Simulation summary

Q: What does r²SCAN+rVV10 shifted to the HSE06 gap give for C4H10Al3FNO13P3 (space group No. 2)?
A: The long-wavelength refractive index is 1.51, the optical permittivity ε_opt is 2.27, the refractive index at a wavelength of 589 nm is 1.52, the long-wavelength birefringence is 0.004, the double refraction for 589 nm light is 0.004 and the Abbe coefficient is 87.

Task: estimate the r²SCAN+rVV10 shifted to the HSE06 gap result for Cs2Cd2S3 (space group No. 12).
Answer: long-wavelength refractive index 2.11, optical permittivity ε_opt 4.47, refractive index at a wavelength of 589 nm 2.23, long-wavelength birefringence 0.085, double refraction for 589 nm light 0.119 and E_onset (direct absorption, α = 1/μm) 2.64 eV

Q: What does r²SCAN+rVV10 shifted to the HSE06 gap give for AgAuCl6 (space group C2/m)?
A: The long-wavelength refractive index is 2.23, the optical permittivity ε_opt is 4.97, the refractive index at a wavelength of 589 nm is 2.63, the long-wavelength birefringence is 0.543, the double refraction for 589 nm light is 1.212 and the E_onset (direct absorption, α = 1/μm) is 2.42 eV.

Task: estimate the r²SCAN+rVV10 shifted to the HSE06 gap result for CaLa2S4 (space group Pnma).
Answer: long-wavelength refractive index 2.35, optical permittivity ε_opt 5.53, refractive index at a wavelength of 589 nm 2.49, long-wavelength birefringence 0.050, double refraction for 589 nm light 0.056 and E_onset (direct absorption, α = 1/μm) 3.12 eV
Measurements on CaLa2S4 (I-43d) find a refractive index of 2.6 (single crystal, long-wavelength electronic limit n_inf, extrapolated).

Task: estimate the r²SCAN+rVV10 shifted to the HSE06 gap result for PbBOF3 (space group No. 14).
Answer: long-wavelength refractive index 1.76, optical permittivity ε_opt 3.09, refractive index at a wavelength of 589 nm 1.78, long-wavelength birefringence 0.019, double refraction for 589 nm light 0.021 and Abbe coefficient 50

Q: What does r²SCAN+rVV10 shifted to the HSE06 gap give for Rb3La2DySe6 (space group No. 12)?
A: The long-wavelength refractive index is 2.24, the optical permittivity ε_opt is 5.01, the refractive index at a wavelength of 589 nm is 2.38, the long-wavelength birefringence is 0.114, the double refraction for 589 nm light is 0.155 and the Abbe coefficient is 11.

Task: estimate the r²SCAN shifted to the HSE06 gap result for Na2SnTeO6 (space group No. 163).
Answer: long-wavelength refractive index 1.75, optical permittivity ε_opt 3.07, refractive index at a wavelength of 589 nm 1.78, long-wavelength birefringence 0.049, double refraction for 589 nm light 0.053 and Abbe coefficient 40

Q: What does r²SCAN shifted to the HSE06 gap give for CaMg2MnH8 (space group P-3m1)?
A: The long-wavelength refractive index is 2.04, the optical permittivity ε_opt is 4.15, the refractive index at a wavelength of 589 nm is 2.14, the long-wavelength birefringence is 0.077, the double refraction for 589 nm light is 0.145 and the E_onset (direct absorption, α = 1/μm) is 2.79 eV.

Q: What does r²SCAN+U shifted to the HSE06 gap give for Co2AlO4 (space group No. 74)?
A: The long-wavelength refractive index is 2.12, the optical permittivity ε_opt is 4.47, the refractive index at a wavelength of 589 nm is 2.20, the long-wavelength birefringence is 0.037, the double refraction for 589 nm light is 0.033 and the Abbe coefficient is 16.

Q: What does r²SCAN shifted to the HSE06 gap give for Na4ZnO3 (space group Cc)?
A: The long-wavelength refractive index is 1.70, the optical permittivity ε_opt is 2.87, the refractive index at a wavelength of 589 nm is 1.77, the long-wavelength birefringence is 0.061, the double refraction for 589 nm light is 0.089 and the Abbe coefficient is 9.3.

Task: estimate the r²SCAN+rVV10 shifted to the HSE06 gap result for C15H13NO7S (space group No. 2).
Answer: long-wavelength refractive index 1.79, optical permittivity ε_opt 3.21, refractive index at a wavelength of 589 nm 1.86, long-wavelength birefringence 0.398, double refraction for 589 nm light 0.462 and Abbe coefficient 13

Task: estimate the r²SCAN shifted to the HSE06 gap result for SrMg2ReN4 (space group No. 31).
Answer: long-wavelength refractive index 2.66, optical permittivity ε_opt 7.06, refractive index at a wavelength of 589 nm 2.15, long-wavelength birefringence 0.170, double refraction for 589 nm light 0.392 and E_onset (direct absorption, α = 1/μm) 1.22 eV

Q: What does r²SCAN shifted to the HSE06 gap+SOC give for Rb2HfIBr5 (space group No. 107)?
A: The long-wavelength refractive index is 1.91, the optical permittivity ε_opt is 3.64, the refractive index at a wavelength of 589 nm is 1.98, the long-wavelength birefringence is 0.026, the double refraction for 589 nm light is 0.036 and the Abbe coefficient is 17.

Task: estimate the r²SCAN+rVV10 shifted to the HSE06 gap result for C12H17KO (space group P21).
Answer: long-wavelength refractive index 1.66, optical permittivity ε_opt 2.77, refractive index at a wavelength of 589 nm 1.70, long-wavelength birefringence 0.100, double refraction for 589 nm light 0.118 and Abbe coefficient 23

Task: estimate the r²SCAN shifted to the HSE06 gap result for K2LiAlCl6 (space group No. 225).
Answer: long-wavelength refractive index 1.69, optical permittivity ε_opt 2.84, refractive index at a wavelength of 589 nm 1.71, Abbe coefficient 51, E_onset (direct absorption, α = 1/μm) 6.11 eV and computed offset of the absorption onset above the band gap 0.58 eV

Task: estimate the r²SCAN+U+rVV10 shifted to the HSE06 gap result for Li2SrMnCl8 (space group P-1).
Answer: long-wavelength refractive index 2.00, optical permittivity ε_opt 4.00, refractive index at a wavelength of 589 nm 2.15, long-wavelength birefringence 0.057, double refraction for 589 nm light 0.267 and E_onset (direct absorption, α = 1/μm) 1.78 eV

Task: estimate the r²SCAN+U shifted to the HSE06 gap result for Mg30NiTiO32 (space group P4/mmm).
Answer: long-wavelength refractive index 1.72, optical permittivity ε_opt 2.97, refractive index at a wavelength of 589 nm 1.74, long-wavelength birefringence 0.055, double refraction for 589 nm light 0.071 and E_onset (direct absorption, α = 1/μm) 3.56 eV

Task: estimate the r²SCAN shifted to the HSE06 gap result for LiLa4PdO8 (space group Cmmm).
Answer: long-wavelength refractive index 2.50, optical permittivity ε_opt 6.26, refractive index at a wavelength of 589 nm 1.68, long-wavelength birefringence 0.509, double refraction for 589 nm light 0.474 and E_onset (direct absorption, α = 1/μm) 1.24 eV

Task: estimate the r²SCAN+rVV10 shifted to the HSE06 gap result for C20H20N4O18Tb2 (space group P-1).
Answer: long-wavelength refractive index 1.78, optical permittivity ε_opt 3.17, refractive index at a wavelength of 589 nm 1.82, long-wavelength birefringence 0.345, double refraction for 589 nm light 0.397 and Abbe coefficient 24

Q: What does r²SCAN+rVV10 shifted to the HSE06 gap give for ordered Mg0.5Hg0.5Se (space group No. 8)?
A: The long-wavelength refractive index is 2.54, the optical permittivity ε_opt is 6.44, the refractive index at a wavelength of 589 nm is 2.82, the long-wavelength birefringence is 0.044, the double refraction for 589 nm light is 0.075 and the E_onset (direct absorption, α = 1/μm) is 1.59 eV.

Q: What does r²SCAN+U shifted to the HSE06 gap give for CeAmZr2O7 (space group No. 74)?
A: The long-wavelength refractive index is 2.05, the optical permittivity ε_opt is 4.21, the refractive index at a wavelength of 589 nm is 2.14, the long-wavelength birefringence is 0.016, the double refraction for 589 nm light is 0.006 and the E_onset (direct absorption, α = 1/μm) is 2.49 eV.

Task: estimate the r²SCAN+rVV10 shifted to the HSE06 gap result for Cs2KLuI6 (space group Fm-3m).
Answer: long-wavelength refractive index 1.84, optical permittivity ε_opt 3.37, refractive index at a wavelength of 589 nm 1.89, Abbe coefficient 22, E_onset (direct absorption, α = 1/μm) 4.78 eV and computed offset of the absorption onset above the band gap 0.23 eV

Task: estimate the r²SCAN+U shifted to the HSE06 gap result for monazite-type CeAsO4.
Answer: long-wavelength refractive index 1.81, optical permittivity ε_opt 3.28, refractive index at a wavelength of 589 nm 1.83, long-wavelength birefringence 0.041, double refraction for 589 nm light 0.041 and Abbe coefficient 60
Experimentally, CeAsO4 (P21/c) has a refractive index of 1.92 (gasparite, monazite type, at 589 nm, greatest principal value, natural mineral).

Q: What does r²SCAN+rVV10 shifted to the HSE06 gap give for Ga3AlBr6 (space group Cmc21)?
A: The long-wavelength refractive index is 2.06, the optical permittivity ε_opt is 4.26, the refractive index at a wavelength of 589 nm is 2.16, the long-wavelength birefringence is 0.033, the double refraction for 589 nm light is 0.045 and the Abbe coefficient is 15.

Task: estimate the r²SCAN shifted to the HSE06 gap result for Na3LiMo2O8·6H2O (space group No. 161).
Answer: long-wavelength refractive index 1.66, optical permittivity ε_opt 2.77, refractive index at a wavelength of 589 nm 1.69, long-wavelength birefringence 0.016, double refraction for 589 nm light 0.017 and Abbe coefficient 37

Q: What does r²SCAN shifted to the HSE06 gap give for BaCr2AsO10 (space group No. 2)?
A: The long-wavelength refractive index is 1.97, the optical permittivity ε_opt is 3.86, the refractive index at a wavelength of 589 nm is 2.03, the long-wavelength birefringence is 0.177, the double refraction for 589 nm light is 0.203 and the Abbe coefficient is 20.

Q: What does r²SCAN+U shifted to the HSE06 gap give for Na2SrUBr8 (space group No. 10)?
A: The long-wavelength refractive index is 1.75, the optical permittivity ε_opt is 3.05, the refractive index at a wavelength of 589 nm is 1.79, the long-wavelength birefringence is 0.042, the double refraction for 589 nm light is 0.047 and the Abbe coefficient is 23.

Q: What does r²SCAN+rVV10 shifted to the HSE06 gap give for NaGeVSe3 (space group No. 11)?
A: The long-wavelength refractive index is 3.72, the optical permittivity ε_opt is 13.9, the refractive index at a wavelength of 589 nm is 3.47, the long-wavelength birefringence is 1.150, the double refraction for 589 nm light is 1.100 and the E_onset (direct absorption, α = 1/μm) is 0.29 eV.

Task: estimate the r²SCAN+rVV10 shifted to the HSE06 gap result for KLiPaS3 (space group No. 11).
Answer: long-wavelength refractive index 2.09, optical permittivity ε_opt 4.38, refractive index at a wavelength of 589 nm 2.30, long-wavelength birefringence 0.182, double refraction for 589 nm light 0.383 and E_onset (direct absorption, α = 1/μm) 2.15 eV

Task: estimate the r²SCAN+rVV10 shifted to the HSE06 gap result for V2SiTe4 (space group No. 14).
Answer: long-wavelength refractive index 3.91, optical permittivity ε_opt 15.3, refractive index at a wavelength of 589 nm 4.30, long-wavelength birefringence 0.932, double refraction for 589 nm light 0.723 and E_onset (direct absorption, α = 1/μm) 1.38 eV

Q: What does r²SCAN+rVV10 shifted to the HSE06 gap give for Ag2OsBr6 (space group No. 148)?
A: The long-wavelength refractive index is 2.77, the optical permittivity ε_opt is 7.67, the refractive index at a wavelength of 589 nm is 1.89, the long-wavelength birefringence is 0.622, the double refraction for 589 nm light is 0.529 and the E_onset (direct absorption, α = 1/μm) is 1.19 eV.

Task: estimate the r²SCAN shifted to the HSE06 gap result for KAlSn2F8 (space group P-1).
Answer: long-wavelength refractive index 1.60, optical permittivity ε_opt 2.56, refractive index at a wavelength of 589 nm 1.63, long-wavelength birefringence 0.037, double refraction for 589 nm light 0.044 and Abbe coefficient 30